A Zn atom (bonded to 4 O; 3.77 Å from the defect) at interstitial H (charge -1; as a hydroxyl; nearest metals Zn at 2.3 Å, In at 2.5 Å, In at 2.6 Å, In at 3.0 Å and Ga at 3.5 Å) in amorphous InGaZnO4 of low density (5.53 g/cm³) was studied in r2SCAN meta-GGA (remark: such values missed their lab check; a learned potential made the glass; metals trap two of the electrons, and in HSE06 such forms are almost never as stable as charge +1; includes a lasting rearrangement of the glass), where its ⁶⁷Zn quadrupole coupling C_Q (eQV_zz/h) equals 42.4 MHz and its EFG asymmetry parameter η equals 0.29.